Simulation summary

LuCu6Ta7O22 (space group P-1) | r2SCAN+U | ρ_calc: 8.38 g cm⁻³ | energy above the lowest-energy combination of other phases: 31 meV per atom